Ni₂CoFe (I4/mmm, No. 139)
functional: r2SCAN meta-GGA
V_zz(Ni): -0.63 ×10²¹ V/m²
Ni quadrupolar asymmetry parameter η_Q: 0.00
magnitude of the Ni quadrupole coupling constant: 2.49 MHz
highest Ni NQR frequency: 1.24 MHz

CaMg2P2 (P-3m1)
functional: r2SCAN + spin-orbit coupling
magnitude of the valence-band spin splitting: 0.00 meV
α (VB spin splitting): 0.00 eV Å
conduction-band spin splitting: 0.00 meV
conduction-band spin-splitting coefficient α: 0.00 eV Å

VTeSe₄ (P-1, No. 2)
functional: r2SCAN+rVV10
mean atomic volume: 24.9 Å3/atom

Sc2IrGa8 (P4/mmm)
functional: r2SCAN meta-GGA
density of states at the Fermi energy including spin-orbit interaction: 0.33 per eV per atom

KCeSeS (R3m)
functional: r2SCAN+rVV10 shifted to the HSE06 gap
n(E ⊥ c) at 589 nm: 2.13
n (E ∥ c, λ = 589 nm): 2.02

PdCo₂ (P-3m1, No. 164)
functional: r2SCAN meta-GGA
unscreened free-carrier plasma energy ħω_p: 6.61 eV
lowest unscreened intraband plasma energy over electric-field directions: 5.66 eV
−ε_1/ε_2 at 633 nm: 0.84
solar absorptance of an opaque sample: 26 %
daylight transmission at 10 nm thickness: 20 %
width of the energy range where the principal components of Re ε differ in sign: 0.00 eV

La8Al2Ge (C2/m)
functional: r2SCAN meta-GGA
Re(ε) at 633 nm: -6.8
Im(ε) at 633 nm: 25

TiCu3Zn (Cmcm)
functional: r2SCAN meta-GGA
(ρλ)_max (worst transport axis): 38.8 ×10⁻¹⁶ Ω m²